Calculated properties

Calculations on a surface W atom (bonded to H and 10 W, and to S of the adsorbate; 0.1 Å above the adsorbate-free surface's top heavy atom) beside reacted MeSH (split into CH3S (on W) and H (on W)) on bare (110)-oriented tungsten surface (adsorbate coverage of 0.88 per nm²) with PBEsol ΔSCF on r2SCAN+rVV10 geometries (remark: its lab check passed, but had no case like this; other products may be lower) yield a core-level W 4f7/2 binding energy (from the Fermi level, calibrated to one measured line) of 31.33 eV and a core-level W 4f7/2 binding-energy shift (relative to the substrate's own line) of -0.06 eV.